Simulation summary

IrLu₂Ge₂ in C2/m, No. 12 by r²SCAN, Reuss's bound at 300 K => bulk modulus (Reuss bound) at 300 K calculated with r²SCAN 108.6 GPa